LiVO3 (space group C2/c), (100) surface
functional: r²SCAN
remark: perhaps lowered by a distortion
surface energy per unit area: 0.41 J/m^2

Ti3W4C7 (space group R-3m), (10-11) surface
functional: r²SCAN
surface energy per unit area: 3.29 J/m^2